- AlSbTe3 (space group P21/m): r2SCAN+rVV10 Te 5p orbital occupancy per atom 4.3, occupied Te 5p band center relative to the valence band maximum -2.70 eV
- C16H10O10Zn2 (space group P-1): r2SCAN+rVV10 shifted to the HSE06 gap refractive index at 589 nm for light polarized at 44° to a 1.60, index of refraction at 33° to the b-axis for a wavelength of 589 nm 1.96, refractive index at 589 nm for light polarized at 46° to a 2.22
- NbO4Zr (space group C2/m): r²SCAN ∂Eg/∂p -8.0 meV/GPa, calculated hydrostatic deformation potential of the gap (dE_g/dlnV) 1.45 eV, calculated aV (lowest direct gap) 0.79 eV, B 182 GPa
- AsSe3Si (space group R-3): r2SCAN+rVV10 As-site Vzz -7.48 ×10²¹ V/m², quadrupole asymmetry parameter for arsenic 0.00, size of the As NMR quadrupolar coupling CQ 56.3 MHz, highest As NQR frequency 28.1 MHz, Si-site Vzz -3.25 ×10²¹ V/m², quadrupole asymmetry parameter for silicon 0.00
- GaNa3Se3 (space group P21/c): r2SCAN+rVV10 Ga-site Vzz 4.65 ×10²¹ V/m², quadrupole asymmetry parameter for gallium 0.73, size of the Ga NMR quadrupolar coupling CQ 19.2 MHz, highest Ga NQR frequency 10.4 MHz
- Pd7Si2Sn (space group I4/mmm): r²SCAN palladium 4d density of states at the Fermi energy per eV per palladium atom 0.18, tin 5s density of states at the Fermi energy per eV per tin atom 0.059, tin 5p density of states at the Fermi energy per eV per tin atom 0.43, silicon 3p density of states at the Fermi energy per eV per silicon atom 0.33
- AgCl6NaZr (space group P-31c): r2SCAN+rVV10 Ag 4d orbital occupancy per atom 9.9, occupied Ag 4d band center relative to the valence band maximum -1.40 eV, Zr 4d orbital occupancy per atom 2.3, Cl 3p orbital occupancy per atom 5.5, occupied Cl 3p band center relative to the valence band maximum -2.60 eV
- nickel(III) phosphate (space group Cmcm): r²SCAN site-averaged Ni spin moment (incl. induced contributions) 2.74 μ_B
- Ce2F4Te (space group R-3m): r2SCAN+U Ce 5d orbital occupancy per atom 1.2, occupied Ce 5d band center relative to the valence band maximum -5.01 eV, Ce 4f orbital occupancy per atom 1.2, occupied Ce 4f band center relative to the valence band maximum -0.63 eV, Te 5s orbital occupancy per atom 1.7, occupied Te 5s band center relative to the valence band maximum -10.15 eV
- Mn5Cr(PO4)6 (space group P1): r2SCAN+U mean Bader basin volume V_Bader of Mn 8.7 Å3, mean Bader basin volume V_Bader of Cr 7.6 Å3, mean Bader basin volume V_Bader of P 2.8 Å3, mean Bader basin volume V_Bader of O 14.9 Å3
- C13H7Cl2N2O2 (space group P-1): HSE06 calculated energy band gap 2.1 eV
- CoCs2S2 (space group Ibam): r2SCAN+rVV10 Pugh's ratio B/G 3.82, longitudinal wave velocity 2.88 km/s, transverse wave speed cT 1.27 km/s, mean acoustic wave velocity 1.43 km/s, Debye temperature 136 K, minimum lattice thermal conductivity 0.31 W m⁻¹ K⁻¹
- TaRuAs (space group Pnma): r²SCAN enthalpy of formation -0.4 eV/atom
- Co2CsP2 (space group I4/mmm): r²SCAN incompressibility 62 GPa
- Ca3GaN3 (space group P63/m): r2SCAN shifted to the HSE06 gap calculated absorption onset relative to the band gap 0.43 eV, direct absorption onset at α = 10 μm⁻¹ 3.05 eV, optical absorption coefficient for vertical transitions at a wavelength of 589 nm 0.00 per μm, ideal solar cell efficiency for a 0.5 μm thick absorber with direct absorption only 13.1 %
- CaH9KRe (space group Pnma): r²SCAN reflectivity for light of wavelength 450 nm 11 %, reflectivity for light of wavelength 550 nm 15 %, reflectivity for light of wavelength 633 nm 28 %, reflectivity for light of wavelength 650 nm 28 %